Relaxed structures from a DFT study of interstitial O near the interface of HfO2/SiO2 on Si(001)

They can include metastable forms and reference structures, such as a clean host or a free molecule. Learned potentials proposed many of the starting structures, and made any amorphous part.

A periodic cell (H4Hf33O131Si122, charge -2), relaxed in r2SCAN:
290
Lattice="10.8885 0 0 0 10.8885 0 1.0762 -0.3654 37.9438" pbc="T T T"
O 2.881 2.69 0.139
O 8.345 8.074 0.186
Si 9.483 9.237 0.249
Si 4.054 3.822 0.283
Si 1.612 1.701 0.417
Si 2.025 7.021 0.353
Si 4.133 9.357 0.428
Si 7.219 6.941 0.49
Si 7.529 1.766 0.557
Si 9.205 3.545 0.609
Si 0.268 8.117 1.536
Si 2.85 0.018 1.622
Si 8.506 -0.015 1.707
Si 5.698 2.748 1.655
Si 3.044 5.433 1.709
Si 8.328 5.353 1.797
Si 5.661 8.162 1.754
Si 0.127 2.73 1.861
Si 4.301 1.342 2.988
Si 9.814 6.759 3
Si 1.557 9.492 3.008
Si 1.592 4.122 3.078
Si 4.364 6.764 3.131
Si 7.067 9.537 3.057
Si 9.81 1.253 3.197
Si 6.956 4.065 3.168
Si 5.662 -0.012 4.4
Si 2.961 2.704 4.394
Si 2.942 8.15 4.403
Si 8.437 8.128 4.385
Si 8.382 2.664 4.454
Si 5.669 5.429 4.542
Si 0.245 5.453 4.452
Si 0.285 10.799 4.507
Si 1.64 1.333 5.809
Si 7.019 1.319 5.805
Si 4.287 4.044 5.827
Si 9.769 4.049 5.794
Si 1.601 6.803 5.806
Si 7.085 6.793 5.82
Si 4.32 9.501 5.787
Si 9.77 9.457 5.818
Si 8.399 -0.05 7.149
Si 2.99 -0.02 7.187
Si 0.253 2.69 7.164
Si 5.679 2.689 7.164
Si 2.946 5.433 7.169
Si 8.42 5.4 7.183
Si 0.239 8.116 7.192
Si 5.699 8.148 7.169
Si 9.761 1.313 8.514
Si 7.046 4.024 8.542
Si 1.602 4.072 8.537
Si 4.339 6.763 8.535
Si 1.616 9.479 8.529
Si 7.069 9.498 8.55
Si 4.366 1.34 8.555
Si 9.768 6.756 8.559
Si 11.106 -0.07 9.866
Si 5.736 -0.017 9.915
Si 8.395 2.646 9.915
Si 3.021 2.75 9.88
Si 5.695 5.387 9.907
Si 11.123 5.407 9.918
Si 2.998 8.144 9.902
Si 8.396 8.106 9.928
Si 1.633 1.331 11.101
Si 1.629 6.767 11.246
Si 9.729 4.039 11.253
Si 4.359 4.08 11.35
Si 7.008 6.754 11.297
Si 4.421 9.485 11.256
Si 9.749 9.476 11.296
Si 7.071 1.296 11.37
Si 3.039 0.05 12.457
Si 11.159 2.623 12.459
Si 11.18 8.144 12.609
Si 5.724 2.686 12.749
Si 8.362 5.388 12.657
Si 3.05 5.55 12.672
Si 5.644 8.05 12.72
Si 8.371 10.733 12.765
Si 1.655 4 13.738
Si 1.775 9.546 13.803
Si 9.92 1.21 13.892
Si 9.816 6.746 13.934
Si 4.346 1.256 14.03
Si 7.124 3.983 14.157
Si 4.429 6.706 14.224
Si 7.03 9.302 14.212
Si 11.026 5.111 15.07
Si 0.69 0.169 15.178
Si 2.733 2.534 15.191
Si 8.904 2.793 15.202
Si 3.369 8.634 15.24
Si 5.155 10.289 15.283
Si 8.357 7.696 15.519
O 1.649 1.404 15.685
O 9.955 3.99 15.671
H 0.902 5.786 16.143
O 7.492 6.437 16.092
Si 6.582 5.088 16.184
O 3.153 3.384 16.528
O 8.514 1.957 16.574
O 11.271 10.239 16.563
O 2.567 8.641 16.733
H 5.434 10.723 16.684
O 5.227 5.59 16.948
O 9.117 8.225 16.886
O 7.18 3.991 17.255
Si 1.398 9.433 17.555
Si 8.041 2.78 17.901
Si 2.578 3.658 18.024
O 1.004 4.042 17.992
O 10.077 5.996 17.971
Si 9.901 7.599 18.165
O 11.332 8.355 18.33
Si 4.849 5.68 18.516
O 9.347 3.456 18.597
O 2.096 10.497 18.574
Si 10.521 4.583 18.658
O 3.412 4.907 18.67
O 2.749 2.255 18.82
O 7.272 1.769 18.93
O 4.983 7.211 19.104
O 5.954 4.818 19.337
Si 2.07 0.951 19.507
O 8.988 7.813 19.519
O 11.391 1.309 19.789
O 6.54 10.121 19.857
Si 7.377 0.626 20.133
O 10.755 4.871 20.223
O 9.008 0.392 20.284
Hf 5.823 8.319 20.537
O 2.817 0.677 20.899
Si 10.306 1.078 20.947
Si 6.36 4.818 20.883
Si 9.042 7.988 21.13
O 7.816 4.256 21.209
O 6.317 6.384 21.38
O 6.956 1.214 21.577
O 5.201 3.956 21.626
O 3.354 5.839 21.64
O 7.566 8.429 21.732
O 10.153 8.936 21.673
O 10.033 2.455 21.839
Hf 9.719 4.493 21.807
O 4.295 8.329 21.856
O 9.192 6.561 21.953
O 1.634 7.87 21.962
O 10.924 0.288 22.235
O 2.712 3.243 22.235
Si 3.815 4.407 22.272
Si 3.063 7.293 22.286
O 4.902 -0.14 22.671
Hf 3.163 1.06 22.793
O 11.252 4.882 23.145
Hf 11.531 9.275 23.05
Hf 7.475 6.69 23.223
O 2.493 10.022 23.351
Hf 6.408 0.971 23.46
O 4.833 2.217 23.708
O 1.507 1.821 23.756
O 6.413 5.063 23.807
Hf 10.379 1.565 23.869
O 3.725 4.712 23.902
O 8.812 4.91 23.917
O 8.347 2.068 23.955
O 3.307 7.301 23.956
O 5.845 7.641 24.034
Hf 4.461 9.286 24.005
Hf 1.769 3.835 24.179
O 11.418 7.851 24.552
Hf 10.36 6.07 24.703
O 8.657 7.478 24.719
O 6.257 10.189 24.741
O 10.567 10.637 24.683
Hf 7.469 3.655 24.964
Hf 5.003 5.998 24.973
O 3.691 0.46 25.105
O 10.91 3.116 25.245
O 1.304 5.542 25.472
O 6.534 1.706 25.557
Hf 4.5 2.294 25.782
O 2.642 3.066 25.922
O 5.562 4.103 25.94
Hf 2.114 7.382 25.919
O 3.674 8.841 25.928
O 6.64 6.339 26.34
O 3.699 6.1 26.477
O 8.555 9.794 26.487
O 9.699 6.036 26.578
Hf 6.773 -0.181 26.654
Hf 8.237 7.624 26.72
Hf 10.478 10.459 26.726
O 1.4 0.806 26.84
O 1.223 9.146 26.808
Hf 2.989 10.512 26.839
O 7.943 3.782 26.883
O 9.874 1.479 27.021
Hf 0.87 2.746 27.118
O 4.678 0.878 27.375
O 6.407 8.894 27.514
Hf 6.445 4.928 27.859
O 1.884 6.951 28.022
O 9.916 7.969 27.992
O 7.234 1.12 28.17
O 10.324 3.944 28.187
Hf 8.81 2.52 28.338
O 2.161 3.847 28.309
O 4.85 3.627 28.395
Hf 3.294 5.53 28.441
O 7.962 6.183 28.545
Hf 9.889 5.891 28.707
O 5.155 6.409 28.819
O 2.74 9.723 28.817
O 10.582 10.36 28.838
Hf 11.673 8.54 28.924
Hf 5.554 1.846 29.182
O 0.89 1.899 29.347
Hf 5.709 8.363 29.337
O 7.236 3.474 29.388
O 5.354 10.508 29.696
O 3.671 1.514 29.889
O 11.018 6.968 30.084
O 9.23 1.895 30.244
Hf 2.333 3.006 30.163
O 7.32 8.242 30.335
O 2.888 5.152 30.355
Hf 10.856 0.516 30.54
Hf 3.522 10.366 30.49
O 9.491 4.667 30.75
O 0.916 9.382 30.845
O 4.35 8.475 30.86
O 5.816 2.497 31.234
Hf 7.886 3.251 31.357
O 1.899 0.866 31.607
O 1.035 3.719 31.628
Si 10.547 4.516 31.95
Si 7.672 8.433 31.898
O 3.481 3.408 32.049
O 7.048 4.934 32.074
Hf 11.133 7.889 32.09
O 9.853 0.098 32.247
O 2.36 7.233 32.242
O 9.139 7.881 32.155
O 7.425 9.977 32.294
Hf 2.483 5.205 32.422
Si 4.797 2.612 32.503
O 7.798 1.731 32.624
O 11.201 5.838 32.599
O 6.482 7.607 32.734
O 3.183 9.852 32.691
Si 8.386 0.263 32.898
O 4.214 1.144 32.904
O 4.706 5.963 32.929
Hf 4.03 7.969 32.918
Si 2.709 0.487 32.984
O 9.774 3.595 33.078
Si 6.355 5.956 33.078
O 5.412 3.322 33.843
O 11.165 8.715 33.906
O 1.9 0.777 34.32
O 2.422 5.207 34.393
O 8.254 0.072 34.526
O 7.166 5.854 34.497
Si 9.98 3.442 34.729
O 3.4 7.63 34.793
O 11.502 2.886 35.092
O 9.241 7.464 35.236
O 3.475 2.535 35.344
O 8.788 2.509 35.262
O 9.619 4.913 35.288
Si 10.743 8.131 35.34
Si 5.102 2.793 35.368
Si 2.435 6.459 35.412
Si 7.809 1.24 35.548
O 6.195 1.569 35.51
Si 1.946 1.948 35.45
Si 8.465 6.06 35.465
O 11.813 6.977 35.71
O 5.439 3.787 36.622
O 10.802 9.205 36.595
O 1.865 1.249 36.914
O 2.87 5.89 36.878
O 8.155 0.769 37.048
O 7.85 5.988 36.971
H 10.768 3.607 37.225
H 5.864 9.566 37.166
O 4.133 7.855 37.881

A periodic cell (H4Hf33O131Si122), relaxed in r2SCAN:
290
Lattice="10.8885 0 0 0 10.8885 0 1.0762 -0.3654 37.9438" pbc="T T T"
O 2.896 2.692 0.17
O 8.361 8.076 0.223
Si 9.498 9.238 0.243
Si 4.068 3.826 0.274
Si 2.042 7.021 0.338
Si 1.623 1.702 0.407
Si 4.154 9.359 0.423
Si 7.547 1.767 0.539
Si 7.233 6.938 0.486
Si 9.226 3.548 0.599
Si 0.288 8.119 1.528
Si 2.867 0.021 1.615
Si 5.719 2.751 1.646
Si 8.524 -0.01 1.701
Si 3.062 5.436 1.705
Si 8.347 5.35 1.795
Si 5.678 8.163 1.754
Si 0.142 2.732 1.859
Si 4.323 1.343 2.977
Si 9.835 6.759 2.991
Si 1.579 9.491 3
Si 1.611 4.124 3.072
Si 4.382 6.764 3.128
Si 7.087 9.54 3.052
Si 9.827 1.255 3.193
Si 6.976 4.063 3.163
Si 5.684 -0.008 4.395
Si 2.984 2.705 4.386
Si 0.265 5.454 4.447
Si 8.46 8.129 4.377
Si 2.962 8.152 4.399
Si 8.402 2.666 4.452
Si 5.692 5.429 4.539
Si 0.308 10.799 4.498
Si 1.664 1.331 5.8
Si 7.043 1.32 5.802
Si 4.31 4.042 5.821
Si 9.792 4.048 5.789
Si 1.622 6.802 5.8
Si 7.114 6.792 5.815
Si 4.345 9.502 5.779
Si 9.794 9.458 5.809
Si 8.43 -0.046 7.142
Si 3.014 -0.021 7.183
Si 0.276 2.686 7.156
Si 5.703 2.691 7.161
Si 2.969 5.431 7.162
Si 8.449 5.401 7.184
Si 0.262 8.117 7.188
Si 5.727 8.15 7.16
Si 9.789 1.315 8.513
Si 7.071 4.027 8.539
Si 1.629 4.065 8.525
Si 4.365 6.764 8.52
Si 1.634 9.483 8.525
Si 7.102 9.498 8.537
Si 4.389 1.338 8.551
Si 9.799 6.76 8.562
Si 11.134 -0.067 9.875
Si 5.779 -0.013 9.906
Si 3.036 2.74 9.878
Si 8.422 2.65 9.911
Si 5.715 5.397 9.902
Si 11.156 5.394 9.915
Si 3.028 8.142 9.893
Si 8.428 8.117 9.928
Si 1.656 1.329 11.118
Si 1.648 6.786 11.237
Si 4.424 9.514 11.234
Si 9.749 4.045 11.251
Si 4.402 4.057 11.332
Si 7.043 6.753 11.284
Si 9.78 9.48 11.306
Si 7.105 1.3 11.365
Si 3.076 0.066 12.491
Si 11.167 2.622 12.468
Si 11.198 8.128 12.627
Si 3.007 5.45 12.659
Si 8.395 5.404 12.66
Si 5.729 8.129 12.704
Si 5.755 2.679 12.75
Si 8.4 10.747 12.776
Si 1.624 3.974 13.804
Si 1.802 9.533 13.796
Si 9.935 1.226 13.911
Si 9.829 6.757 13.956
Si 4.111 7.042 14.017
Si 4.372 1.287 14.061
Si 7.113 4.029 14.133
Si 7.065 9.348 14.259
Si 11.025 5.141 15.123
Si 0.703 0.177 15.239
Si 2.757 2.542 15.244
Si 8.901 2.82 15.249
Si 3.383 8.799 15.429
Si 5.228 10.378 15.364
Si 8.386 7.726 15.54
O 1.697 1.379 15.714
O 9.94 4.02 15.688
O 7.473 6.471 16.034
Si 6.591 5.12 16.226
H 0.921 5.824 16.172
O 8.47 1.988 16.588
O 3.161 3.404 16.556
O 11.253 10.249 16.595
H 5.526 -0.083 16.758
O 2.549 8.722 16.838
O 5.204 5.66 16.882
O 9.124 8.248 16.898
O 7.185 4.03 17.258
Si 1.351 9.502 17.673
Si 8.027 2.811 17.947
O 0.994 4.088 17.973
O 10.069 6.025 17.963
Si 2.568 3.712 18.058
Si 9.876 7.619 18.211
O 11.302 8.391 18.386
Si 4.831 5.77 18.489
O 9.353 3.486 18.576
O 3.392 4.998 18.623
O 2.052 10.585 18.634
Si 10.52 4.618 18.684
O 7.229 1.824 18.946
O 2.74 2.322 18.862
O 4.97 7.303 19.036
O 5.934 4.899 19.288
O 8.935 7.838 19.52
Si 2.05 1.04 19.6
O 11.368 1.402 19.826
O 6.522 10.179 19.844
Si 7.349 0.677 20.17
O 10.754 4.913 20.232
O 8.987 0.47 20.264
Hf 5.809 8.378 20.537
Si 6.349 4.887 20.849
O 2.801 0.741 20.965
Si 10.268 1.148 20.975
O 7.81 4.319 21.136
Si 9.021 8.048 21.139
O 6.311 6.455 21.328
O 6.934 1.258 21.604
O 5.183 4.027 21.579
O 3.333 5.894 21.608
O 10.159 8.994 21.616
O 7.549 8.505 21.731
Hf 9.694 4.551 21.833
O 4.278 8.382 21.829
O 9.99 2.521 21.858
O 9.169 6.621 21.949
O 1.624 7.946 21.926
O 2.718 3.289 22.245
O 10.869 0.343 22.252
Si 3.806 4.469 22.261
Si 3.04 7.347 22.263
O 4.881 -0.085 22.689
Hf 3.174 1.145 22.883
Hf 11.518 9.333 23.041
O 11.243 4.933 23.141
Hf 7.455 6.763 23.227
O 2.47 10.077 23.383
Hf 6.376 1.021 23.509
O 1.47 1.88 23.754
O 4.846 2.29 23.764
O 6.398 5.137 23.757
Hf 10.35 1.62 23.903
O 3.706 4.795 23.879
O 8.797 4.939 23.891
O 3.278 7.359 23.931
O 8.308 2.108 23.96
O 5.82 7.697 24.018
Hf 4.438 9.33 23.999
Hf 1.77 3.888 24.188
O 11.391 7.884 24.517
O 10.55 -0.207 24.682
Hf 10.335 6.099 24.711
O 8.637 7.5 24.722
O 6.221 10.219 24.757
Hf 7.433 3.703 24.933
Hf 4.982 6.049 24.96
O 3.659 0.558 25.138
O 10.898 3.183 25.252
O 1.291 5.59 25.47
O 6.519 1.728 25.61
O 2.64 3.112 25.916
O 5.551 4.172 25.861
Hf 2.08 7.435 25.884
O 3.649 8.874 25.91
Hf 4.524 2.343 25.964
O 6.624 6.349 26.323
O 3.67 6.15 26.47
O 8.54 9.795 26.484
O 9.689 6.066 26.587
Hf 6.733 -0.192 26.675
Hf 8.211 7.641 26.736
Hf 10.443 10.501 26.72
O 1.174 9.17 26.795
Hf 2.961 10.527 26.835
O 1.386 0.843 26.853
O 7.931 3.796 26.854
O 9.864 1.526 26.989
Hf 0.868 2.781 27.113
O 4.726 0.72 27.397
O 6.414 8.856 27.535
Hf 6.412 4.894 27.807
O 1.817 6.994 28.007
O 9.855 7.978 28.041
O 4.941 3.319 28.092
O 7.283 1.073 28.191
O 10.319 3.969 28.192
Hf 8.798 2.541 28.326
O 2.205 3.856 28.306
Hf 3.188 5.615 28.426
O 7.914 6.166 28.531
Hf 9.846 5.906 28.726
O 5.111 6.326 28.804
O 2.697 9.724 28.81
O 10.548 10.395 28.834
Hf 11.614 8.574 28.928
Hf 5.596 1.737 29.202
O 0.884 1.924 29.346
Hf 5.705 8.297 29.343
O 7.204 3.472 29.377
O 5.359 10.452 29.722
O 3.676 1.491 29.878
O 11.006 6.976 30.095
O 9.22 1.925 30.239
Hf 2.342 2.995 30.165
O 2.912 5.14 30.351
O 7.302 8.195 30.36
Hf 10.841 0.544 30.54
Hf 3.506 10.341 30.476
O 9.471 4.683 30.756
O 4.318 8.429 30.836
O 0.879 9.399 30.848
O 5.799 2.504 31.227
Hf 7.867 3.265 31.345
O 1.899 0.875 31.604
O 1.028 3.734 31.608
Si 10.538 4.52 31.946
Si 7.66 8.434 31.914
O 3.465 3.398 32.063
O 7.041 4.945 32.081
Hf 11.12 7.89 32.088
O 9.843 0.124 32.246
O 2.347 7.231 32.245
O 9.128 7.889 32.184
O 7.418 9.987 32.278
Hf 2.472 5.205 32.414
Si 4.791 2.611 32.504
O 7.779 1.746 32.621
O 11.191 5.84 32.605
O 3.184 9.852 32.671
O 6.468 7.619 32.763
Si 8.372 0.277 32.886
O 4.218 1.145 32.921
O 4.699 5.962 32.937
Hf 4.024 7.965 32.91
Si 2.713 0.488 32.974
O 9.782 3.59 33.079
Si 6.347 5.962 33.088
O 5.411 3.324 33.844
O 11.173 8.712 33.914
O 1.91 0.773 34.32
O 2.413 5.203 34.392
O 8.242 0.076 34.517
O 7.166 5.854 34.508
Si 9.985 3.44 34.723
O 3.397 7.632 34.794
O 11.505 2.881 35.106
O 8.797 2.509 35.275
O 9.625 4.908 35.296
O 9.247 7.463 35.259
Si 10.75 8.127 35.339
Si 1.951 1.945 35.443
O 3.479 2.536 35.365
Si 5.105 2.795 35.362
Si 2.436 6.458 35.403
Si 7.811 1.243 35.54
O 6.199 1.577 35.529
Si 8.471 6.055 35.462
O 11.819 6.979 35.737
O 5.442 3.793 36.624
O 10.805 9.207 36.6
O 1.874 1.248 36.919
O 2.885 5.888 36.875
O 8.163 0.764 37.046
O 7.863 5.983 36.979
H 10.807 3.627 37.231
H 5.892 9.572 37.169
O 4.154 7.856 37.891

A periodic cell (H4Hf33O131Si122), relaxed in r2SCAN:
290
Lattice="10.8885 0 0 0 10.8885 0 1.0762 -0.3654 37.9438" pbc="T T T"
O 2.872 2.728 0.123
O 8.339 8.109 0.178
Si 9.478 9.27 0.242
Si 4.049 3.857 0.266
Si 1.609 1.734 0.402
Si 2.023 7.051 0.356
Si 4.125 9.387 0.392
Si 7.53 1.8 0.548
Si 7.218 6.971 0.48
Si 9.204 3.581 0.581
Si 0.265 8.154 1.52
Si 2.851 0.053 1.59
Si 5.697 2.787 1.632
Si 8.508 0.024 1.693
Si 3.051 5.468 1.699
Si 5.655 8.201 1.723
Si 0.123 2.772 1.835
Si 8.333 5.387 1.776
Si 4.297 1.38 2.953
Si 1.587 4.162 3.05
Si 9.811 6.798 2.975
Si 1.556 9.534 2.978
Si 7.06 9.577 3.026
Si 6.953 4.105 3.14
Si 4.368 6.807 3.108
Si 9.81 1.297 3.173
Si 8.433 8.172 4.346
Si 5.658 0.033 4.362
Si 2.957 2.743 4.354
Si 8.378 2.708 4.421
Si 0.244 5.496 4.42
Si 2.941 8.193 4.366
Si 5.675 5.473 4.514
Si 0.286 10.842 4.473
Si 4.317 9.547 5.743
Si 1.638 1.377 5.767
Si 7.012 1.365 5.763
Si 4.281 4.085 5.781
Si 9.766 4.095 5.754
Si 1.599 6.849 5.763
Si 7.09 6.842 5.784
Si 9.765 9.502 5.774
Si 2.986 0.025 7.138
Si 8.395 -0.001 7.097
Si 0.249 2.734 7.113
Si 5.67 2.736 7.116
Si 2.943 5.477 7.117
Si 8.428 5.455 7.141
Si 0.238 8.164 7.142
Si 5.697 8.197 7.119
Si 4.353 1.384 8.503
Si 9.752 1.366 8.456
Si 1.599 4.119 8.478
Si 7.034 4.089 8.475
Si 4.331 6.814 8.474
Si 9.781 6.81 8.518
Si 1.606 9.534 8.475
Si 7.064 9.549 8.492
Si 11.096 -0.017 9.807
Si 8.382 2.716 9.829
Si 3.001 2.791 9.82
Si 5.689 5.452 9.845
Si 2.989 8.191 9.835
Si 5.731 0.033 9.854
Si 11.135 5.45 9.871
Si 8.405 8.173 9.865
Si 1.609 1.381 11.048
Si 9.714 4.092 11.178
Si 1.629 6.83 11.198
Si 7.028 6.812 11.219
Si 4.391 9.543 11.184
Si 9.748 9.537 11.244
Si 7.063 1.373 11.27
Si 4.364 4.113 11.261
Si 3.008 0.095 12.394
Si 11.106 2.662 12.392
Si 3.016 5.532 12.587
Si 8.372 5.452 12.583
Si 5.717 8.189 12.618
Si 11.155 8.18 12.562
Si 8.368 -0.034 12.662
Si 5.725 2.744 12.658
Si 1.568 4.055 13.666
Si 1.717 9.608 13.739
Si 4.321 1.328 13.925
Si 9.844 1.315 13.875
Si 9.778 6.822 13.914
Si 4.3 6.928 14.049
Si 7.058 4.112 14.068
Si 7.041 9.5 14.128
Si 2.652 2.542 15.034
Si 10.984 5.183 15.045
Si 0.604 0.195 15.141
Si 8.806 2.925 15.173
Si 3.327 8.787 15.221
Si 5.14 10.416 15.23
Si 5.901 5.795 15.333
Si 8.293 7.881 15.426
O 1.601 1.414 15.578
O 9.906 4.067 15.646
O 7.125 6.792 15.751
H 0.892 5.798 16.131
O 3.033 3.384 16.375
O 8.354 2.077 16.512
H 5.424 -0.043 16.63
O 11.252 10.291 16.56
O 2.539 8.69 16.692
O 5.166 5.521 16.771
O 8.971 8.181 16.899
O 6.401 3.396 17.413
Si 1.337 9.411 17.535
Si 7.844 2.774 17.886
Si 2.571 3.417 17.928
Si 5.353 4.5 18.002
O 10.086 6.013 17.964
O 1.052 4.021 18.085
Si 9.82 7.596 18.162
O 11.263 8.32 18.236
O 9.133 3.65 18.375
O 2.673 1.933 18.538
O 3.855 4.201 18.581
Si 10.47 4.569 18.607
O 2.018 10.3 18.705
O 7.408 1.816 19.093
O 6.219 4.994 19.27
Si 2.098 0.808 19.529
O 9.009 7.857 19.567
O 6.63 10.321 19.843
O 0.598 1.324 19.898
Si 7.552 0.714 20.248
O 10.63 4.75 20.197
O 5.999 7.284 20.312
O 9.141 0.364 20.355
Si 6.384 4.779 20.836
O 2.964 0.635 20.878
Si 10.411 1.072 21.049
Si 9.036 7.997 21.174
Hf 5.864 9.105 21.154
O 7.796 4.228 21.301
O 6.218 6.363 21.431
O 5.16 3.938 21.472
O 7.123 1.181 21.721
O 3.3 5.806 21.666
O 10.147 8.922 21.763
O 10.072 2.435 21.931
Hf 9.719 4.477 21.866
O 9.114 6.543 21.943
O 4.167 8.316 22.042
O 7.618 8.516 21.95
O 1.556 7.765 22.097
O 2.723 3.181 22.215
Si 3.806 4.365 22.221
O 11.02 0.264 22.313
Si 3.009 7.228 22.384
O 5.138 10.52 22.604
Hf 3.168 1.022 22.822
Hf 11.525 9.232 23.141
O 11.271 4.868 23.172
Hf 7.523 6.701 23.351
O 2.513 9.994 23.351
Hf 6.506 0.909 23.588
O 4.859 2.07 23.666
O 1.565 1.784 23.783
O 6.429 5.049 23.77
O 3.774 4.627 23.867
Hf 10.413 1.534 23.958
O 8.382 2.032 24.034
O 8.83 4.914 23.972
O 3.287 7.209 24.065
O 5.839 7.621 24.082
Hf 4.406 9.219 24.115
Hf 1.801 3.808 24.198
O 11.434 7.813 24.659
O 10.583 10.593 24.732
Hf 10.402 6.028 24.785
O 8.701 7.468 24.782
O 6.247 10.144 24.833
Hf 7.483 3.648 24.998
Hf 4.997 5.932 24.98
O 3.731 0.362 25.089
O 10.952 3.085 25.262
O 1.342 5.475 25.52
O 6.551 1.672 25.591
Hf 4.515 2.233 25.794
O 2.678 3.022 25.929
O 5.57 4.04 25.9
Hf 2.132 7.322 26.01
O 3.681 8.785 26.021
O 6.686 6.261 26.314
O 3.738 6.034 26.518
O 8.567 9.766 26.539
O 9.732 5.996 26.639
Hf 6.778 -0.243 26.742
O 1.421 0.777 26.843
Hf 8.257 7.592 26.799
Hf 10.488 10.424 26.791
O 7.963 3.753 26.903
O 1.239 9.115 26.868
Hf 2.988 10.474 26.903
O 9.896 1.455 27.036
Hf 0.9 2.717 27.17
O 4.675 0.852 27.382
O 6.446 8.811 27.547
Hf 6.473 4.904 27.88
O 9.929 7.939 28.042
O 1.929 6.916 28.083
O 7.25 1.102 28.2
O 10.349 3.914 28.212
O 2.201 3.796 28.336
Hf 8.837 2.49 28.375
O 4.883 3.604 28.379
Hf 3.334 5.476 28.493
O 7.97 6.175 28.561
Hf 9.902 5.851 28.776
O 5.192 6.364 28.849
O 2.738 9.72 28.864
O 10.587 10.333 28.874
Hf 11.687 8.509 28.978
Hf 5.575 1.847 29.208
O 0.899 1.863 29.346
O 7.26 3.461 29.402
Hf 5.733 8.314 29.385
O 5.384 10.473 29.681
O 3.7 1.497 29.903
O 11.045 6.928 30.117
Hf 2.332 2.961 30.208
O 9.25 1.885 30.272
O 2.912 5.095 30.389
O 7.348 8.204 30.366
Hf 3.572 10.352 30.52
Hf 10.869 0.489 30.583
O 9.501 4.67 30.745
O 4.366 8.453 30.878
O 0.892 9.359 30.883
O 5.816 2.503 31.236
Hf 7.893 3.24 31.392
O 1.914 0.855 31.608
O 1.024 3.694 31.643
Si 7.682 8.402 31.935
Si 10.545 4.504 31.959
O 3.463 3.364 32.09
O 7.048 4.926 32.075
Hf 11.139 7.863 32.137
O 9.145 7.842 32.194
O 9.851 0.091 32.273
O 2.367 7.203 32.254
O 7.433 9.949 32.311
Si 4.802 2.589 32.516
Hf 2.485 5.177 32.461
O 7.776 1.703 32.625
O 11.205 5.811 32.628
O 3.18 9.829 32.691
O 6.474 7.587 32.753
Si 8.379 0.244 32.919
O 4.237 1.102 32.884
O 4.701 5.937 32.948
Si 2.72 0.467 32.992
Hf 4.031 7.944 32.95
O 9.735 3.585 33.062
Si 6.351 5.934 33.094
O 5.425 3.304 33.842
O 11.178 8.718 33.923
O 1.906 0.77 34.317
O 2.414 5.196 34.422
O 8.239 0.063 34.543
O 7.168 5.835 34.505
Si 9.963 3.434 34.722
O 3.39 7.618 34.809
O 11.489 2.877 35.061
O 9.241 7.466 35.234
O 3.469 2.539 35.322
O 8.766 2.509 35.253
O 9.621 4.911 35.273
Si 1.939 1.954 35.438
Si 5.097 2.794 35.371
Si 2.422 6.453 35.437
Si 10.738 8.138 35.355
O 6.179 1.564 35.526
Si 8.469 6.059 35.465
Si 7.793 1.238 35.557
O 11.803 6.979 35.729
O 5.433 3.811 36.603
O 10.799 9.23 36.588
O 1.856 1.269 36.905
O 2.861 5.89 36.899
O 7.858 5.994 36.969
O 8.152 0.777 37.054
H 5.851 9.591 37.125
H 10.766 3.643 37.198
O 4.122 7.884 37.858
